DFT results

HISS gives anti-CdI2-type tantalum hemicarbide (remark: doubtful) a Fermi-surface average of vF of 5.380 10⁵ m/s.

PBEsol+DMFT gives Ti2CSi (P6_3/mmc) a maximum long-time d-shell magnetic moment in the paramagnetic phase of 0.086 Bohr magnetons, a largest equal-time local magnetic moment of any d shell of 1.562 Bohr magnetons and a quasiparticle mass enhancement of 1.097.

SG4 gives Mg3Hf4Zr2 (P-1) a DOS within ~0.2 eV of EF of 0.579 states/eV per atom.

DFT-HSE06 gives BaCrNiAs2 (I-4m2) (at 8 GPa) (remark: doubtful) a calculated energy band gap of 0.0 eV.

DFT-PBEsol predicts that CdMg3S2Te2 (Pm) (+1.5% biaxial strain in (001), no Poisson relaxation) has a lowest zone-center optical phonon frequency (negative if imaginary) of 40.53 cm-1.

DFT-PBEsol gives CdMg3ZnS2Te3 (Cm) ((001) biaxial strain, ε = -1.6%) a lowest zone-center optical phonon frequency (negative if imaginary) of 36.45 cm-1.

DFT-PBEsol predicts that RbIBr2 (P63/mmc) has a static dielectric constant of 6.

DFT-PBEsol predicts that HfTe2 (hafnium ditelluride) (P-3m1) has a bulk modulus B0 of 28 GPa.

DFT-PBEsol predicts that Cs2AuCl (Cmcm) has an average volume per atom of 40 Å3/atom.

OFR2 predicts that ZrTiTa2Mo6 (Amm2) has a DOS within ~0.2 eV of EF of 0.873 states/eV per atom.

DFT-r2SCAN gives In5Sb3Se3 (Pmm2) an average volume per atom of 34 Å3/atom.

DFT-r2SCAN predicts that Zn3TeS2 (I2_12_12_1) (+3% biaxial strain in (001), no Poisson relaxation) has a static dielectric constant of 18.